Simulation summary

* Ba2MnSe4 [Fmmm], -1% [100] uniaxial strain: DFT (r2SCAN) (remark: not the ground state) volume per atom 28.4 Å³/atom
* MgAsP [Pna21]: mBEEF hole eff. mass (directional harmonic avg.) 0.953 m0
* Mg2Au2Ga [Immm], biaxial ε_∥ = +2%, (010) plane: DFT (r2SCAN) computed bandgap energy 0.00 eV
* BaLiSi [P63/mmc]: DFT (PBEsol) (remark: doubtful) shear sound speed (polycrystalline) 1.356 km s⁻¹